DFT results

According to r2SCAN+rVV10, a Cl atom (bonded to W; Cl-W 2.31 Å) of intact adsorbed WCl6 on pristine Ir(111) (θ = 0.98 nm⁻²) (remark: at best metastable, as a reacted form is lower) has a height h above the top non-H atom of the adsorbate-free slab of 3.2 Å.
According to r2SCAN+rVV10, an N atom (in C9H17N2Zr; bonded to 2 C and Zr; N-C 1.44 Å, N-Zr 2.08 Å) of the adsorbed product of the step O-H* + ZrCp(NMe2)3 → O-Zr(C5H5)(NMe2)2* + HNMe2 on hydroxylated m-HfO$_2$($\bar{1}$11) termination (per nm²: 2.3 terminal OH, 2.3 μ-OH, 2.3 H$_2$O) (θ = 0.76 nm⁻²) (remark: the product may have lower forms) has a height h above the top non-H atom of the adsorbate-free slab of 2.1 Å.
According to r2SCAN+rVV10, a Cl atom (bonded to Al; Cl-Al 2.18 Å) of intact adsorbed Al2Cl6 on bare Cu(111) (coverage 1.14 per nm²) (remark: partly dissociated, with a bond stretched by over 18%; at best metastable, as a reacted form is lower) has a height h above the top non-H atom of the adsorbate-free slab of 2.8 Å.
According to r2SCAN+rVV10, a C atom (bonded to N and 3 C; C-N 1.50 Å, C-C 1.53 Å) of intact adsorbed W(NtBu)2(NMe2)2 on β-Si$_3$N$_4$ (0001) surface without adsorbates (θ = 0.67 nm⁻²) (remark: the surface is metastable, as it has a lower form; partly dissociated, with a bond stretched by over 18%) has a height h above the top non-H atom of the adsorbate-free slab of 2.6 Å.